DFT results

Compound, Space group, experiment, Theory, Calculated minimum direct band gap [eV]
wurtzite GaAs, -, "GaAs (cubic, F-43m): band gap = 1.42 eV (direct)", PBE, 0.146
In2TeSe, P-6m2, -, HSE06, 0.697
monoclinic KInP₂S₇, #5, -, HSE06, 3.009
tetragonal Hf₄Sn₂SiGeO₁₆, #115, -, HSE06@PBE, 5.170